Calculated properties

bare NiSi (010) substrate (Pnma axes, b < a, c), Mg atom (bonded to 5 C, and to 2 Ni and Si of the surface) of adsorbed MgCp2 (with a ligand detached from its metal), coverage 0.89 per nm²
functional: r2SCAN ΔSCF on r2SCAN+rVV10 geometries
remark: not checked against measurements; the thin slab distorts; the surface is metastable, as it has a lower form; partly dissociated, with a bond stretched by over 18%; at best metastable, as a reacted form is lower
core-level Mg 2p3/2 binding-energy shift (relative to Mg bonded to 10 C in gaseous MgCp2, after adding the adsorbate-free surface's work function): -1.44 eV
initial-state part of the Mg 2p3/2 shift (relative to Mg bonded to 10 C in gaseous MgCp2, after adding the adsorbate-free surface's work function): 1.14 eV
final-state (screening) part of the Mg 2p3/2 shift (relative to Mg bonded to 10 C in gaseous MgCp2, after adding the adsorbate-free surface's work function): -2.58 eV

bare MgO(100), surface Mg atom (bonded to 5 O; 2.2 Å below the adsorbate-free surface's top heavy atom) beside intact adsorbed TaCl5, coverage 0.71 per nm²
functional: HSE06 ΔSCF on r2SCAN+rVV10 geometries
remark: its lab check passed, but had no case like this; a bond of the surface opens
ΔBE(Mg 2p3/2) vs. the substrate peak: 0.44 eV

hydroxylated monoclinic HfO2(001), with 7.6 bridging OH per nm², Mg atom (in C5H5Mg; bonded to 5 C, and to 3 O of the surface) of the adsorbed product of the step O-H* + MgCp2 → O-Mg(C5H5)* + CpH, coverage 0.95 per nm²
functional: r2SCAN ΔSCF on r2SCAN+rVV10 geometries
remark: not checked against measurements; the product may have lower forms
Mg 2p3/2 CLS relative to Mg with 10 C neighbors in gaseous Mg(C5H5)2: -1.69 eV
initial-state part of the Mg 2p3/2 shift (relative to Mg bonded to 10 C in gaseous MgCp2): -0.79 eV
final-state (screening) part of the Mg 2p3/2 shift (relative to Mg bonded to 10 C in gaseous MgCp2): -0.90 eV

(0001)-oriented α-Al$_{2}$O$_{3}$ with its surface hydroxylated to 15.3 bridging OH per nm², Mg atom (bonded to 3 C, and to 3 O of the surface) of intact adsorbed MgCp2, coverage 0.73 per nm²
functional: r2SCAN ΔSCF on r2SCAN+rVV10 geometries
remark: not checked against measurements; partly dissociated, with a bond stretched by over 18%
Mg 2p3/2 CLS relative to Mg with 10 C neighbors in gaseous Mg(C5H5)2: -2.84 eV
initial-state part of the Mg 2p3/2 shift (relative to Mg bonded to 10 C in gaseous MgCp2): -1.82 eV
final-state (screening) part of the Mg 2p3/2 shift (relative to Mg bonded to 10 C in gaseous MgCp2): -1.02 eV